* Fe7Co (space group Im-3m), (111) surface: DFT-r2SCAN γ_surf 2.81 J/m2